{"formula": "(11-20)-oriented rhombohedral AuCMn2 surface", "sg": "R-3m", "case": "d_slab = 4.3 Å", "xc": "PBEsol", "mean distance to the closest neighbouring atom [Å]": 2.100, "film thickness measured between the outermost atomic centers [Å]": 2.833, "minimum distance between any two atoms [Å]": 1.876}
{"formula": "(100)-oriented tetragonal AuNi2Zn surface", "sg": "I-4m2", "case": "d_slab = 3.7 Å", "xc": "PBEsol", "mean distance to the closest neighbouring atom [Å]": 2.459, "film thickness measured between the outermost atomic centers [Å]": 2.429, "minimum distance between any two atoms [Å]": 2.386}
{"formula": "PtAg3", "sg": "Pm-3m", "case": "(311) surface, 4.8 Å film", "xc": "r²SCAN", "mean distance to the closest neighbouring atom [Å]": 2.707, "film thickness measured between the outermost atomic centers [Å]": 3.841, "minimum distance between any two atoms [Å]": 2.530}
{"formula": "Mn3Sn", "case": "(10-10)-oriented slab, thickness ≈ 9 Å, Pb substituted for the outermost Sn", "xc": "PBEsol", "remark": "doubtful", "mean distance to the closest neighbouring atom [Å]": 2.420, "out-of-plane distance between the outermost atoms [Å]": 8.480, "distance from a substituted site to the nearest host atom in the film [Å]": 2.787}
{"formula": "Fe2Co2Ge", "sg": "R-3m", "case": "(0001) surface, 4.1 Å film", "xc": "r²SCAN", "mean distance to the closest neighbouring atom [Å]": 2.329, "film thickness measured between the outermost atomic centers [Å]": 3.115, "minimum distance between any two atoms [Å]": 2.303}
{"formula": "MoNb4", "case": "(110)-oriented slab, t_film ≈ 10 Å, surface ∥ parent {310}_cubic, outermost Nb → Ta", "xc": "PBEsol", "mean distance to the closest neighbouring atom [Å]": 2.697, "out-of-plane distance between the outermost atoms [Å]": 8.773, "distance from a substituted site to the nearest host atom in the film [Å]": 2.578}
{"formula": "(0001)-oriented rhombohedral CoFe4Ga2 surface", "sg": "R-3m", "case": "d_slab = 17.4 Å", "xc": "PBEsol", "mean distance to the closest neighbouring atom [Å]": 2.376, "film thickness measured between the outermost atomic centers [Å]": 16.25, "minimum distance between any two atoms [Å]": 2.314}
{"formula": "(010)-oriented monoclinic AsGa2In2N3 surface", "sg": "Cm", "case": "d_slab = 8.5 Å", "xc": "PBEsol", "mean distance to the closest neighbouring atom [Å]": 2.039, "film thickness measured between the outermost atomic centers [Å]": 8.419, "minimum distance between any two atoms [Å]": 1.862}
{"formula": "Ag3Al", "case": "(11-20)-oriented slab, thickness ≈ 9 Å, Au substituted for the outermost Ag", "xc": "PBEsol", "mean distance to the closest neighbouring atom [Å]": 2.648, "out-of-plane distance between the outermost atoms [Å]": 7.511, "distance from a substituted site to the nearest host atom in the film [Å]": 2.531}
{"formula": "(10-10)-oriented trigonal CoPdSn2 surface", "sg": "P-3m1", "case": "d_slab = 3.4 Å", "xc": "PBEsol", "mean distance to the closest neighbouring atom [Å]": 2.516, "film thickness measured between the outermost atomic centers [Å]": 1.775, "minimum distance between any two atoms [Å]": 2.488}
{"formula": "VCr8", "sg": "I4/mmm", "case": "(100) surface, 12.7 Å film", "xc": "r²SCAN", "mean distance to the closest neighbouring atom [Å]": 2.388, "film thickness measured between the outermost atomic centers [Å]": 11.41}
{"formula": "(110)-oriented monoclinic InPd2 surface", "sg": "C2/m", "case": "d_slab = 11.1 Å", "xc": "r²SCAN", "mean distance to the closest neighbouring atom [Å]": 2.709, "film thickness measured between the outermost atomic centers [Å]": 9.900, "minimum distance between any two atoms [Å]": 2.624}
{"formula": "(100)-oriented tetragonal AlScTiZr surface", "sg": "P4/nmm", "case": "d_slab = 6.2 Å", "xc": "r²SCAN", "mean distance to the closest neighbouring atom [Å]": 2.878, "film thickness measured between the outermost atomic centers [Å]": 4.500, "minimum distance between any two atoms [Å]": 2.755}
{"formula": "orthorhombic gersdorffite (nickel sulfarsenide)", "case": "(010) face, d_slab = 5.6 Å", "xc": "r²SCAN", "mean distance to the closest neighbouring atom [Å]": 2.305, "film thickness measured between the outermost atomic centers [Å]": 4.063, "minimum distance between any two atoms [Å]": 2.303}
{"formula": "Au3GaInSb", "case": "(100)-oriented slab, thickness ≈ 8 Å, indices referred to the ordered cell, Cd substituted for the outermost In", "xc": "PBEsol", "mean distance to the closest neighbouring atom [Å]": 2.672, "out-of-plane distance between the outermost atoms [Å]": 6.189, "distance from a substituted site to the nearest host atom in the film [Å]": 2.728}
{"formula": "(001)-oriented orthorhombic yttrium chromite surface", "sg": "Pnma", "case": "d_slab = 10.4 Å", "xc": "r²SCAN", "remark": "not the ground state", "mean distance to the closest neighbouring atom [Å]": 2.012, "film thickness measured between the outermost atomic centers [Å]": 9.537, "minimum distance between any two atoms [Å]": 1.897}
{"formula": "(111)-oriented cubic Ga3Mg surface", "sg": "Pm-3m", "case": "d_slab = 9.5 Å", "xc": "r²SCAN", "mean distance to the closest neighbouring atom [Å]": 2.875, "film thickness measured between the outermost atomic centers [Å]": 7.102, "minimum distance between any two atoms [Å]": 2.867}
{"formula": "(111)-oriented cubic Ga2NSc6 surface", "sg": "Fm-3m", "case": "d_slab = 20.1 Å", "xc": "r²SCAN", "mean distance to the closest neighbouring atom [Å]": 2.366, "film thickness measured between the outermost atomic centers [Å]": 17.87, "minimum distance between any two atoms [Å]": 2.150}
{"formula": "(110)-oriented tetragonal AsCuO4 surface", "sg": "I4_1md", "case": "d_slab = 9.0 Å", "xc": "r²SCAN", "mean distance to the closest neighbouring atom [Å]": 1.802, "film thickness measured between the outermost atomic centers [Å]": 8.626, "minimum distance between any two atoms [Å]": 1.731}
{"formula": "Al5P2As2Sb", "sg": "Cm", "case": "(010) surface, 8.0 Å film", "xc": "HSE06", "mean distance to the closest neighbouring atom [Å]": 2.398, "film thickness measured between the outermost atomic centers [Å]": 7.019, "minimum distance between any two atoms [Å]": 2.321}
{"formula": "(001)-oriented monoclinic N5Zr4 surface", "sg": "C2/m", "case": "d_slab = 13.6 Å", "xc": "r²SCAN", "mean distance to the closest neighbouring atom [Å]": 2.121, "film thickness measured between the outermost atomic centers [Å]": 11.82, "minimum distance between any two atoms [Å]": 2.050}
{"formula": "(001)-oriented monoclinic MoNb10 surface", "sg": "C2/m", "case": "d_slab = 6.2 Å", "xc": "r²SCAN", "mean distance to the closest neighbouring atom [Å]": 2.672, "film thickness measured between the outermost atomic centers [Å]": 4.995, "minimum distance between any two atoms [Å]": 2.510}
{"formula": "(110)-oriented tetragonal Mo5V4 surface", "sg": "I4/mmm", "case": "d_slab = 19.4 Å", "xc": "r²SCAN", "mean distance to the closest neighbouring atom [Å]": 2.618, "film thickness measured between the outermost atomic centers [Å]": 17.25, "minimum distance between any two atoms [Å]": 2.547}
{"formula": "(110)-oriented cubic AuPd2Zn surface", "sg": "Fm-3m", "case": "d_slab = 8.8 Å", "xc": "r²SCAN", "mean distance to the closest neighbouring atom [Å]": 2.655, "film thickness measured between the outermost atomic centers [Å]": 7.118, "minimum distance between any two atoms [Å]": 2.601}
{"formula": "TiTa", "sg": "P4/nmm", "case": "(001) surface, 12.9 Å film", "xc": "r²SCAN", "mean distance to the closest neighbouring atom [Å]": 2.803, "film thickness measured between the outermost atomic centers [Å]": 11.13, "minimum distance between any two atoms [Å]": 2.775}
{"formula": "(10-10)-oriented hexagonal Ga3Mg3Pd2Pt surface", "sg": "P-62m", "case": "d_slab = 6.0 Å", "xc": "r²SCAN", "mean distance to the closest neighbouring atom [Å]": 2.584, "film thickness measured between the outermost atomic centers [Å]": 4.480, "minimum distance between any two atoms [Å]": 2.502}
{"formula": "Ta5W6Mo", "sg": "Immm", "case": "(001) surface, 6.8 Å film", "xc": "r²SCAN", "mean distance to the closest neighbouring atom [Å]": 2.735, "film thickness measured between the outermost atomic centers [Å]": 4.515, "minimum distance between any two atoms [Å]": 2.704}
{"formula": "(010)-oriented orthorhombic Ca3Zn4 surface", "sg": "Immm", "case": "d_slab = 8.8 Å", "xc": "r²SCAN", "mean distance to the closest neighbouring atom [Å]": 2.772, "film thickness measured between the outermost atomic centers [Å]": 6.726, "minimum distance between any two atoms [Å]": 2.501}
{"formula": "ScTe4", "case": "(100) film, about 13 Å thick, with Se for the outermost Te", "xc": "PBEsol", "mean distance to the closest neighbouring atom [Å]": 2.780, "out-of-plane distance between the outermost atoms [Å]": 9.756, "distance from a substituted site to the nearest host atom in the film [Å]": 2.641}
{"formula": "tetragonal NbSeSi", "sg": "P4/nmm", "case": "two-dimensional (2D) nanosheet, 3L", "xc": "r²SCAN+D3(BJ)", "mean distance to the closest neighbouring atom [Å]": 2.583, "out-of-plane distance between the outermost atoms [Å]": 25.15, "mean interlayer distance [Å]": 9.358}
{"formula": "Mg3MoN4", "sg": "C2/m", "case": "(001) surface, 12.1 Å film", "xc": "HSE06", "mean distance to the closest neighbouring atom [Å]": 1.930, "film thickness measured between the outermost atomic centers [Å]": 9.773, "minimum distance between any two atoms [Å]": 1.842}
{"formula": "(100)-oriented orthorhombic CdSeTe4Zn4 surface", "sg": "Imm2", "case": "d_slab = 8.6 Å", "xc": "HSE06", "mean distance to the closest neighbouring atom [Å]": 2.561, "film thickness measured between the outermost atomic centers [Å]": 7.126, "minimum distance between any two atoms [Å]": 2.403}